DFT results

Compound; Case; Functional; Remark; Segregation energy from the eighth atomic layer to the second atomic layer (negative if favourable) [eV]; Segregation energy from the eighth atomic layer to the third atomic layer (negative if favourable) [eV]
H-covered diamond(111); neutral N atom on C's site, in-plane supercell area of 0.88 nm²; HSE06-D3(BJ)//r²SCAN+rVV10; "r2SCAN+rVV10 missed its lab check; a carrier lies partly on the slab's underside; a state is metallic, and so sensitive to the k-mesh; includes a rearrangement of the surface; its electronic state is in doubt; may include the trapping of the dopant's carrier"; -0.21; -0.58